Simulation summary

formula  symmetry  case  theory  remark  result
tetragonal TiSrO3  I4/mcm  sodium–sodium defect pair (Na_Sr–Na_Sr), charge -1, spin 1/2, about C1 symmetry, nucleus: O with 2 Ti at 1.89 to 2.08 Å and 2 Sr at 2.63 to 2.73 Å, 2.65 Å from the atom with the most spin, mean of 2 alike  r2SCAN on HSE06 geometries  this charge is never the stable one; some of the distortion may be the host's own; in a test radical the isotropic part was over 25% off the all-electron value  isotropic ¹⁷O HFCC -14.6 MHz; uniaxial hyperfine constant b of the oxygen-17 nucleus (A∥ = a + 2b) -15.8 MHz
HfSiO4  I4_1/amd  titanium–hydrogen defect pair (Ti_Hf–H_i), charge 0, spin 1/2, about C1 symmetry, nucleus: O with 1 H at 0.98 Å, 1 Si at 1.69 Å, 1 Ti at 2.28 Å and 1 Hf at 2.44 Å, 2.28 Å from the atom with the most spin  PBEsol on HSE06 geometries  -  isotropic ¹⁷O HFCC 3.74 MHz; uniaxial hyperfine constant b of the oxygen-17 nucleus (A∥ = a + 2b) -0.63 MHz; ¹⁷O quadrupolar coupling constant CQ -5.47 MHz; ∫(ρ↑ − ρ↓) dV over the atom's Voronoi cell 0.007 electrons
quartz (SiO2)  P3_221  cadmium replacing silicon, charge -1, spin 1/2, about C1 symmetry, nucleus: O with 1 Si at 1.66 Å and 1 Cd at 2.40 Å, with the most spin  PBEsol on HSE06 geometries  -  isotropic ¹⁷O HFCC -17.8 MHz; uniaxial hyperfine constant b of the oxygen-17 nucleus (A∥ = a + 2b) -88.3 MHz; ¹⁷O quadrupolar coupling constant CQ -8.83 MHz; ∫(ρ↑ − ρ↓) dV over the atom's Voronoi cell 0.613 electrons
baddeleyite (ZrO2)  -  cobalt replacing zirconium, charge +1, spin 2, about C1 symmetry, nucleus: O with 1 Co at 2.19 Å and 2 Zr at 2.25 to 2.28 Å, 2.19 Å from the atom with the most spin  r2SCAN on HSE06 geometries  a lower, rearranged state exists; the ground state is unsure; in a test radical the isotropic part was over 25% off the all-electron value  isotropic ¹⁷O HFCC -37.1 MHz; uniaxial hyperfine constant b of the oxygen-17 nucleus (A∥ = a + 2b) -28.7 MHz
rutile TiO2  -  manganese replacing titanium, charge 0, spin 3/2, about D2h symmetry, nucleus: O with 1 Mn at 1.93 Å and 2 Ti at 1.94 to 1.99 Å, 1.93 Å from the atom with the most spin, mean of 2 alike  DD-PBE0 on HSE06 geometries  -  isotropic ¹⁷O HFCC 2.16 MHz; uniaxial hyperfine constant b of the oxygen-17 nucleus (A∥ = a + 2b) 2.14 MHz; ¹⁷O quadrupolar coupling constant CQ -4.13 MHz; ∫(ρ↑ − ρ↓) dV over the atom's Voronoi cell 0.002 electrons
α-Al2O3  R-3c  mercury replacing aluminum, charge +2, spin 1/2, about C1 symmetry, nucleus: O with 3 Al at 1.89 to 2.02 Å and 1 Hg at 2.00 Å, 2.82 Å from the atom with the most spin  DD-PBE0 on HSE06 geometries  -  isotropic ¹⁷O HFCC -6.43 MHz; uniaxial hyperfine constant b of the oxygen-17 nucleus (A∥ = a + 2b) -7.58 MHz; ¹⁷O quadrupolar coupling constant CQ -10.7 MHz; ∫(ρ↑ − ρ↓) dV over the atom's Voronoi cell 0.036 electrons
monoclinic HfO2  -  barium–tantalum defect pair (Ba_Hf–Ta_Hf), charge 0, spin 1/2, about C1 symmetry, nucleus: O with 2 Hf at 2.00 to 2.06 Å, 1 O at 2.04 Å and 1 Ba at 2.45 Å, 2.04 Å from the atom with the most spin  PBEsol on HSE06 geometries  this charge is never the stable one  isotropic ¹⁷O HFCC -46.2 MHz; uniaxial hyperfine constant b of the oxygen-17 nucleus (A∥ = a + 2b) -65.0 MHz; ¹⁷O quadrupolar coupling constant CQ -5.51 MHz; ∫(ρ↑ − ρ↓) dV over the atom's Voronoi cell 0.399 electrons
MgO  -  titanium–vacancy defect pair (Ti_Mg–V_Mg), charge -1, spin 1/2, about Cs symmetry, nucleus: O with 5 Mg at 2.11 to 2.16 Å and 1 Ti at 2.14 Å, 2.14 Å from the atom with the most spin  PBEsol on HSE06 geometries  -  isotropic ¹⁷O HFCC 1.30 MHz; uniaxial hyperfine constant b of the oxygen-17 nucleus (A∥ = a + 2b) -0.81 MHz; ¹⁷O quadrupolar coupling constant CQ -0.64 MHz; ∫(ρ↑ − ρ↓) dV over the atom's Voronoi cell 0.005 electrons
alpha-quartz GeO2  P3_121  yttrium–yttrium defect pair (Y_Ge–Y_Ge), charge -1, spin 1/2, about C1 symmetry, nucleus: O with 1 Ge at 1.81 Å, with the most spin  DD-PBE0 on HSE06 geometries  this charge is never the stable one  isotropic ¹⁷O HFCC -44.9 MHz; uniaxial hyperfine constant b of the oxygen-17 nucleus (A∥ = a + 2b) -135 MHz; ¹⁷O quadrupolar coupling constant CQ -14.6 MHz; ∫(ρ↑ − ρ↓) dV over the atom's Voronoi cell 0.913 electrons
β-Ga2O3  C2/m  C on O's site next to C on O's site, charge +1, spin 1/2, on the O site with 3 Ga at a mean 1.91 Å and the O site with 3 Ga at a mean 1.91 Å, about Ci symmetry, nucleus: O with 4 Ga at 1.87 to 2.05 Å, 2.8 Å from the atom with the most spin, mean of 2 alike  r2SCAN on HSE06 geometries  in a test radical the isotropic part was over 25% off the all-electron value  isotropic ¹⁷O HFCC -2.15 MHz; uniaxial hyperfine constant b of the oxygen-17 nucleus (A∥ = a + 2b) -5.59 MHz
ZnO  -  copper–magnesium defect pair (Cu_Zn–Mg_Zn), charge 0, spin 1/2, about C1 symmetry, nucleus: O with 1 Mg at 1.95 Å, 1 Cu at 1.97 Å and 2 Zn at 1.97 to 1.98 Å, 1.97 Å from the atom with the most spin  DD-PBE0 on HSE06 geometries  -  isotropic ¹⁷O HFCC -11.7 MHz; uniaxial hyperfine constant b of the oxygen-17 nucleus (A∥ = a + 2b) -7.85 MHz; ¹⁷O quadrupolar coupling constant CQ 2.41 MHz; ∫(ρ↑ − ρ↓) dV over the atom's Voronoi cell 0.041 electrons
ordered Hf0.5Zr0.5O2  Pc  carbon–tantalum defect pair (C_O–Ta_Hf), polar orthorhombic phase, Hf and Zr in alternate (001) planes, charge 0, spin 1/2, on the O site with 2 Hf and 1 Zr at a mean 2.11 Å, about C1 symmetry, nucleus: O with 2 Zr at 2.03 to 2.15 Å and 1 Hf at 2.12 Å, 2.91 Å from the atom with the most spin  r2SCAN on HSE06 geometries  this charge is never the stable one; in a test radical the isotropic part was over 25% off the all-electron value  isotropic ¹⁷O HFCC -10.1 MHz; uniaxial hyperfine constant b of the oxygen-17 nucleus (A∥ = a + 2b) -3.36 MHz
rutile SnO2  P4_2/mnm  palladium replacing tin, charge +1, spin 1/2, about C2v symmetry, nucleus: O with 1 Pd at 1.95 Å and 2 Sn at 2.27 Å, with the most spin  PBEsol on HSE06 geometries  -  isotropic ¹⁷O HFCC -13.1 MHz; uniaxial hyperfine constant b of the oxygen-17 nucleus (A∥ = a + 2b) -49.6 MHz; ¹⁷O quadrupolar coupling constant CQ 1.73 MHz; ∫(ρ↑ − ρ↓) dV over the atom's Voronoi cell 0.340 electrons
bixbyite In2O3  -  hafnium–zinc defect pair (Hf_In–Zn_In), charge +1, spin 1/2, on the In site with 6 O at a mean 2.19 Å and the In site with 6 O at a mean 2.19 Å, about C1 symmetry, nucleus: O with 1 Zn at 2.08 Å and 3 In at 2.24 to 2.43 Å, with the most spin  PBEsol on HSE06 geometries  a lower, rearranged state exists  isotropic ¹⁷O HFCC -25.3 MHz; uniaxial hyperfine constant b of the oxygen-17 nucleus (A∥ = a + 2b) -51.8 MHz; ¹⁷O quadrupolar coupling constant CQ -6.25 MHz; ∫(ρ↑ − ρ↓) dV over the atom's Voronoi cell 0.343 electrons